Task: estimate the MACE-MPA-0 (machine-learned potential) result for Na$_{2}$Li$_{2}$HfO$_{4}$ [C2/m].
Answer: ΔH$_{f}$ -2.5 eV per atom

Task: estimate the DFT (LDA) result for KBeP [P6$_{3}$/mmc] (remark: doubtful: it includes the strain energy of another functional's geometry).
Answer: ΔH$_{f}$ -0.5 eV per atom

Q: What does DFT (LDA) give for ordered In$_{0.5}$Ga$_{0.5}$Y$_{2}$Sb$_{3}$ [Cm] (remark: doubtful: it includes the strain energy of another functional's geometry)?
A: The ΔH$_{f}$ is -0.5 eV per atom.

Task: estimate the DFT (LDA) result for Ag$_{3}$In$_{2}$GaO$_{6}$ [C2/m] (remark: doubtful: it includes the strain energy of another functional's geometry).
Answer: ΔH$_{f}$ -1.4 eV per atom

Task: estimate the DFT-PBEsol result for ordered Sc$_{0.4}$In$_{0.2}$Al$_{0.4}$N [R-3m].
Answer: ΔH$_{f}$ -1.3 eV per atom

Task: estimate the DFT-PBEsol result for VW$_{2}$MoSi$_{8}$ [Cmmm].
Answer: ΔH$_{f}$ -0.5 eV per atom

Q: What does PET-OMAD-S (machine-learned potential) give for SrAgI$_{3}$Br$_{3}$ [P1]?
A: The ΔH$_{f}$ is -0.9 eV per atom.

Q: What does DFT-HSE06 give for ordered Mn$_{2}$FeSi$_{1.5}$Ge$_{1.5}$ [Imm2] (remark: doubtful)?
A: The ΔH$_{f}$ is 0.1 eV per atom.

Q: What does DFT-r2SCAN give for LaIrSb [I4$_{1}$md]?
A: The ΔH$_{f}$ is -1.0 eV per atom.

Task: estimate the SevenNet-l3i5 (machine-learned potential) result for ordered In$_{0.4}$Al$_{0.4}$Ga$_{0.2}$P$_{0.8}$As$_{0.2}$ [Imm2].
Answer: ΔH$_{f}$ -0.4 eV per atom

Q: What does DFT-HSE06 give for Ti2CS [R3m] (remark: doubtful: it includes the strain energy of another functional's geometry)?
A: The ΔH$_{f}$ is -1.4 eV per atom.

Task: estimate the optB88-vdW result for Na$_{2}$PbSnCl$_{6}$ [R3] (remark: doubtful: it includes the strain energy of another functional's geometry).
Answer: ΔH$_{f}$ -1.6 eV per atom

Task: estimate the DFT-HSE06 result for Cd$_{2}$HgSnS$_{4}$ [Pmm2].
Answer: ΔH$_{f}$ -0.5 eV per atom

Task: estimate the DFT (LDA) result for Ta$_{5}$NbN$_{6}$ [P-6] (remark: doubtful: it includes the strain energy of another functional's geometry).
Answer: ΔH$_{f}$ -1.6 eV per atom

Q: What does DFT-PBEsol give for Ag$_{4}$TiS$_{4}$ [I-42m]?
A: The ΔH$_{f}$ is -0.5 eV per atom.

Task: estimate the DFT (LDA) result for SbAsP$_{6}$ [R3] (remark: doubtful: it includes the strain energy of another functional's geometry).
Answer: ΔH$_{f}$ 0.1 eV per atom

Q: What does DFT-r2SCAN give for BaLu2Ag3 [P4/mmm]?
A: The ΔH$_{f}$ is -0.3 eV per atom.

Task: estimate the DFT-PBEsol result for PbSnSSe [C2/m].
Answer: ΔH$_{f}$ -0.5 eV per atom

Q: What does PET-OMat-S (machine-learned potential) give for LiAgIn$_{2}$S$_{4}$ [I-4]?
A: The ΔH$_{f}$ is -0.7 eV per atom.

Q: What does mBEEF give for LuScAl$_{2}$O$_{6}$ [R3] (remark: doubtful: the cell isn't fully relaxed)?
A: The ΔH$_{f}$ is -3.5 eV per atom.

Q: What does DFT-HSE06 give for In$_{3}$BN$_{4}$ [P-43m]?
A: The ΔH$_{f}$ is 0.1 eV per atom.

Q: What does SG4 give for CuAg$_{3}$Ge$_{2}$S$_{4}$Te$_{2}$ [P1]?
A: The ΔH$_{f}$ is -0.1 eV per atom.

Q: What does TM give for ScPt2Sn [P63/mmc]?
A: The ΔH$_{f}$ is -0.9 eV per atom.

Q: What does PET-OMAD-S (machine-learned potential) give for Mg$_{3}$PtAl$_{3}$Ge$_{2}$ [P-62m]?
A: The ΔH$_{f}$ is -0.5 eV per atom.